We ran DFT-PBEsol on a neutral Ge-on-Rh antisite (GeRh) (12-fold site) in SrRh6Ge3Si in P-6m2 (33-site supercell, all Δμ = 0 relative to the elemental phases) and found that its defect formation energy is 1.2 eV.

We ran MS-B86bl on a neutral Ba vacancy in BaB6 in Pm-3m (56-atom cell, Ba-rich) and found that its defect formation energy is 5.4 eV.

When a neutral missing Ni atom (VNi) in CaIrNi in C2/m (36-site supercell, all Δμ = 0 relative to the elemental phases) is calculated with r2SCAN+rVV10 (remark: doubtful: it includes the strain energy of another functional's geometry), the defect formation energy is 1.5 eV.

When a neutral Cd-on-Hg antisite (CdHg) (site 3 of 3) in Cd4Hg3Te7 in P1 (28-site supercell, all Δμ = 0 relative to the elemental phases) is calculated with vdW-DF2, the defect formation energy is -1.0 eV.

We ran DFT-r2SCAN on a neutral missing Ag atom (VAg) in Ba2CaAg2S4 in C2/m (36-site supercell, all Δμ = 0 relative to the elemental phases) (remark: doubtful: it includes the strain energy of another functional's geometry) and found that its defect formation energy is 0.9 eV.

When a neutral missing F atom (VF) (site 1 of 3) in a sheet of Ge2SnF8 (33-site supercell, all Δμ = 0 relative to the elemental phases) is calculated with DFT-HSE06, the defect formation energy is 4.2 eV.

When a neutral missing P atom (VP) (site 2 of 8) in ordered In0.375Ga0.5Al0.125P in Pm (32-site supercell, all Δμ = 0 relative to the elemental phases) is calculated with DFT-PBEsol, the defect formation energy is 3.6 eV.

We ran DFT-r2SCAN on a neutral Se vacancy (4-fold site) in CsGaSe2 in C2 (32-atom cell, from the pure elements) and found that its defect formation energy is 2.6 eV.

We ran MACE-MPA-0 (machine-learned potential) on a neutral missing Pt atom (VPt) (6-fold site) in Pt2BiSe3 in R-3m (48-site supercell, all Δμ = 0 relative to the elemental phases) (remark: doubtful: it includes the strain energy of another functional's geometry) and found that its defect formation energy is 1.5 eV.

When a neutral Ta vacancy (site 4 of 5) in Ta5VCN5 in P3m1 (48-atom cell, from the pure elements) is calculated with PET-OMat-S (machine-learned potential), the defect formation energy is 4.4 eV.

We ran r2SCAN+SOC on a neutral Mo-on-Ti antisite (MoTi) (10-fold site) in Ti3WMo2B4 in Amm2 (30-site supercell, all Δμ = 0 relative to the elemental phases) and found that its defect formation energy is 0.1 eV.

We ran BEEF-vdW on a neutral Sn-on-Si antisite (site 1 of 3) in Sn7Ge6Si3 in Pm (32-atom cell, from the pure elements) (remark: doubtful: it includes the strain energy of another functional's geometry) and found that its defect formation energy is 0.1 eV.

When a neutral Nb-on-Ga antisite (NbGa) in Nb2Co2GaBi in I-42d (24-site supercell, all Δμ = 0 relative to the elemental phases) is calculated with MACE-MPA-0+D3(BJ) (machine-learned potential), the defect formation energy is 2.2 eV.

We ran PET-OMat-S (machine-learned potential) on a neutral Sb-on-Al antisite (next to 4 As) in GaAlAsSb in P-4m2 (32-atom cell, from the pure elements) and found that its defect formation energy is 2.0 eV.

We ran PET-OMAD-S (machine-learned potential) on a neutral Sb-on-P antisite (SbP) in ordered LaPtSb0.5P0.5 in P3m1 (24-site supercell, all Δμ = 0 relative to the elemental phases) and found that its defect formation energy is 0.4 eV.

When a neutral Li-on-Na antisite in K2NaLiTe2 in P-4m2 (48-atom cell, from the pure elements) is calculated with r2SCAN+D3(BJ)-ATM, the defect formation energy is -0.3 eV.

We ran DFT-PBEsol on a neutral H interstitial (H_i) in eldfellite (NaFeS2O8) (36-site supercell, all Δμ = 0 relative to the elemental phases) (remark: not the ground state) and found that its defect formation energy is -0.8 eV.

When a neutral Sr vacancy (3-fold site) in Sr5BiAs2 in I4/mcm (32-atom cell, from the pure elements) is calculated with r2SCAN+SOC (remark: doubtful: it includes the strain energy of another functional's geometry), the defect formation energy is 1.7 eV.

When a neutral Pt-on-Ta antisite (PtTa) (site 1 of 2) in TaPt in Pmma (tantalum-rich, 24 atoms/cell) is calculated with DFT-HSE06 (remark: doubtful: it includes the strain energy of another functional's geometry), the defect formation energy is 2.1 eV.

When a neutral Pd vacancy (12-fold site) in Pd2Sn in P-62m (27-atom cell, Sn-rich) is calculated with DFT-PBEsol, the defect formation energy is 0.2 eV.

When a neutral Li interstitial (Li_i) in ordered ZnS0.5Se0.25Te0.25 in I-4 (32-site supercell, all Δμ = 0 relative to the elemental phases) is calculated with DFT-PBEsol, the defect formation energy is 0.7 eV.

When a neutral Ti vacancy in Ti3In in Pm-3n (32-atom cell, In-rich) is calculated with DFT-HSE06 (remark: doubtful: it includes the strain energy of another functional's geometry), the defect formation energy is 1.8 eV.

When a neutral Ca vacancy in Ca2Au3Zn6 in P31m (33-atom cell, from the pure elements) is calculated with DFT-HSE06 (remark: doubtful: it includes the strain energy of another functional's geometry), the defect formation energy is 3.1 eV.

We ran DFT-r2SCAN on neutral interstitial S (S_i) in Zr2PdS4 in I41/amd (28-site supercell, all Δμ = 0 relative to the elemental phases) and found that its defect formation energy is 0.9 eV.

When a neutral missing Pt atom (VPt) (site 3 of 4) in ScFe2Pt9 in P4/mmm (24-site supercell, all Δμ = 0 relative to the elemental phases) is calculated with PET-OMat-S (machine-learned potential) (remark: not the ground state), the defect formation energy is 1.6 eV.

We ran DFT-PBEsol on a neutral Co-on-Cu antisite (CoCu) in Ru2CoCu in P-6m2 (36-site supercell, all Δμ = 0 relative to the elemental phases) and found that its defect formation energy is 0.0 eV.

When a neutral missing Si atom (VSi) in Fe-langasite Ba3Fe3Si2TaO14 (46-site supercell, all Δμ = 0 relative to the elemental phases) is calculated with r2SCAN+rVV10 (remark: not the ground state), the defect formation energy is 11.8 eV.

We ran DFT-PBEsol on a neutral Si-on-C antisite (SiC) (next to 4 Si) in TiSi2C3 in P3m1 (54-site supercell, all Δμ = 0 relative to the elemental phases) and found that its defect formation energy is 2.4 eV.

We ran DFT-r2SCAN on neutral interstitial Ge (Ge_i) in ordered Sn0.5Ge0.5O in P4/nmm (32-site supercell, all Δμ = 0 relative to the elemental phases) (remark: doubtful: it includes the strain energy of another functional's geometry) and found that its defect formation energy is 4.0 eV.

When a neutral missing Bi atom (VBi) in BiInTe3 in P-1 (30-site supercell, all Δμ = 0 relative to the elemental phases) is calculated with PET-OMAD-S+D3(BJ) (machine-learned potential), the defect formation energy is 1.1 eV.

When a neutral missing In atom (VIn) (site 2 of 3) in In6P5As in C2 (36-site supercell, all Δμ = 0 relative to the elemental phases) is calculated with DFT-PBEsol (remark: doubtful), the defect formation energy is 3.8 eV.

We ran DFT-HSE06 on a neutral Rb interstitial in Rb2Te5 in C2/m (28-atom cell, Rb-rich) (remark: doubtful: it includes the strain energy of another functional's geometry) and found that its defect formation energy is 0.1 eV.